First-principles data

With HSE06, we obtain for InVBr₄ (C2/m) a theoretical smallest direct band-gap energy Eg,dir of 1.72 eV. With r²SCAN, we obtain for TiCuP₂ (P4/nmm) an unscreened Drude plasma energy of 4.16 eV, a minimum principal-axis bare plasma energy ħω_p,min of 2.78 eV, an energy of the lowest plasmon mode of 19.84 eV, an absorptance averaged over the solar spectrum in the opaque limit of 45 %, a visible light transmittance of a 10 nm film of 18 % and a hyperbolic spectral bandwidth Δ(ħω) of 0.00 eV. With r²SCAN, we obtain for MnPtAuZn (I4̄m2) a net magnetization of 0.0 μB per atom. Calculations on K₂Sc₂US₆ (C2/m) with r2SCAN+rVV10 yield a magnitude of the Sc quadrupole coupling constant of 2.60 MHz and a highest ν_NQR(Sc) of 0.551 MHz.